Computed values

Crystal & Symmetry & Case & Method & Result \\
\hline
InSn & Pm-3m & - & PBE+D3 & cell volume per atom 27.3 A^3/atom \\
W3GeSi5 & Fmm2 & neutral Si vacancy (next to 3 Ge, 2 Si and 5 W), 27-atom cell & DFT-r2SCAN & DOS within ~0.4 eV of EF 0.328 states/eV per atom \\
CrNbC₂ & P6̄m2 & (112̄0)-oriented surface, d_slab = 8.7 Å & MACE-MPA-0 (machine-learned potential) & surface energy σ 2.14 J/m^2 \\
titanium orthosilicate & P321 & - & DFT-PBE & maximum phonon frequency at Γ (simulation cell) 1153 cm⁻¹ \\
SnSi2O6 & C2 & - & HSE03 & calculated VBM–CBM gap 4.92 eV \\
ordered Ba₀.₇₅Sr₀.₂₅Si₂ & R32 & - & PET-MAD-S 1.6 (machine-learned potential) & transverse wave speed cT in a polycrystalline solid 2.789 km/s; Debye temperature ΘD from the average sound velocity 316.2 K \\
RuPdGe₂ & Pmn2₁ & (010)-oriented surface, d_slab = 11.6 Å & MACE-MPA-0 (machine-learned potential) & surface energy σ 1.56 J/m^2 \\
BeZnO₂ & P3m1 & - & PBE+D3(BJ) & calculated largest energy gap near the Fermi level 2.176 eV; calculated E_LUMO − E_HOMO 2.176 eV \\
NaLi2H3 & P-3m1 & (10-10) surface, 13.1 Å film & HSE06@PBE & E_vac − E_CBM 1.04 eV \\
TeSe & P3₂21 & P incorporated on the Se sublattice, biaxial ε∥ = +1.6% on (0001), doping level 1/12 & DFT (LDA) & substitution energy E_sub 0.60 eV \\
Al₂CTe & R3m & (112̄0)-oriented surface, d_slab = 12.7 Å & DFT-PBEsol & surface energy σ 0.42 J/m^2 \\
GaSc₂Al₃N₆ & Amm2 & O incorporated on the N sublattice (site 4 of 6), 1-in-12 replacement & DFT-PBEsol & calculated largest energy gap near the Fermi level 1.744 eV; calculated E_LUMO − E_HOMO 0.000 eV \\